Within LAK, C15 YbAl2 is found to have a volume of 20 Å3/atom.